Calculated properties

PtPb3Bi (P42/mnm, no. 136), neutral Pb vacancy (4-fold site), 40-atom cell, from the pure elements; HSE06 (remark: doubtful: it includes the strain energy of another functional's geometry); defect formation energy 1.23 eV
rhombohedral BaBiO3 (R-3), As substituting for O, 1 in 18; PBEsol (remark: doubtful: the cells may differ in a second way, such as a distortion that only some of them made, so their differences needn't come from the stated change); substitutional energy 1.73 eV
NaFeAlH6 (P312, no. 149), neutral Al-on-Fe antisite, 72-atom cell, from the pure elements; LDA (remark: doubtful: it includes the strain energy of another functional's geometry); defect formation energy 1.08 eV
MnNi3 (P63/mmc, no. 194); HSE06; electronic DOS in a window of about ±0.2 eV centered on the Fermi energy 0.390 states/eV per atom; spin polarization near E_F -47.68 %; maximum atom-resolved spin moment 3.958 μ_B [experiment: MnNi3 (Cu3Au type, ordered, Pm-3m): ordered moment 3.18 μB (for Mn, 298 K, neutron diffraction)]
Sr2Mn2SnO8 (1 1 0) (C2/m, no. 12), 5.2 Å film; HISS; total magnetic moment per atom 0.46 μB/atom
Al4PAs3 (P3m1), Se substituting for As (site 2 of 3), 1 in 12; SevenNet-0 (machine-learned potential); substitutional energy -0.41 eV
AlB2-type magnesium diboride, Br on the B site, 1 in 48; r2SCAN+SOC; substitutional energy 3.14 eV
Ca2AgIn5 (I4/mmm, no. 139), neutral In self-interstitial, 32-atom cell, from the pure elements; HSE06 (remark: doubtful: it includes the strain energy of another functional's geometry); defect formation energy -0.54 eV
ordered Ba0.75Ca0.25Te (P2/c, no. 13), Se on the Te site (next to 4 Ba and 2 Ca), 4.17% Se; HSE06; computed largest E_g near the Fermi energy 2.304 eV; computed energy gap between occupied and unoccupied states 2.304 eV
Zr4Ti2NbN7 (R-3m, no. 166); r2SCAN; electronic DOS in a window of about ±0.4 eV centered on the Fermi energy 0.382 states/eV per atom
Zr2PdNi2, (100)-cut slab, about 10 Å thick (on the ordered crystal's own axes), with Cu for the outermost Ni; r2SCAN; electronic DOS in a window of about ±0.2 eV centered on the Fermi energy 0.700 states/eV per atom
NbSn2 (I4/mmm), (100) surface, 5.4 Å film; PBEsol; surface energy σ 1.42 J/m^2
Pd6CuIn5 (C2/m), neutral In vacancy (site 1 of 3), 24-atom cell; r2SCAN; average displacement of first-nearest-neighbor atoms away from the defect site 0.051 Å; largest host-atom relaxation distance 0.156 Å
RhCu2Al3 (P4/mmm, no. 123), Pb on the Al site (next to 6 Al, 4 Cu and 4 Rh), 1 in 12; SevenNet-l3i5 (machine-learned potential); substitutional energy 2.41 eV
Zr5NiSb3 (P63/mcm), Sc substituting for Zr (8-fold site), 1 in 20; r2SCAN+SOC (remark: doubtful: it includes the strain energy of another functional's geometry); substitutional energy -0.05 eV
CaSn2S5 (Pmmn), sheet, 2 layers; r2SCAN+D3(BJ); cleaving energy 0.26 J/m^2